formula  case  method  remark  result
β-Ga₂O₃  V_{Ga}–Hf_{Ga} center, first Ga site 4-coordinate by O, mean 1.84 Å, second Ga site 4-coordinate by O, mean 1.84 Å, spin-only moments 1 μB (charge -1) and 0 μB (charge -2), charge -1 in a higher-lying local minimum  DD-r²SCAN  it has rearranged away from the named sites; one charge is never the lowest (negative U); such values missed their lab check  vertical optical emission energy, conduction band to defect, charge -1 before capture 1.79 eV; E_opt (vertical), electron photoionization to the conduction band from charge -2 4.61 eV
alpha-Al₂O₃  Re_{Al} defect, total spin moment of 2 μB in the +2 charge state and 3 μB in the +1 charge state  DD-r²SCAN  such values missed their lab check  vertical optical emission energy, conduction band to defect, charge +2 before capture 6.17 eV; E_opt (vertical), electron photoionization to the conduction band from charge +1 8.62 eV; Eem for hole capture at q = +1 (vertical, if radiative) 1.53 eV; vertical absorption energy for exciting a valence band electron to the defect at charge +2 3.97 eV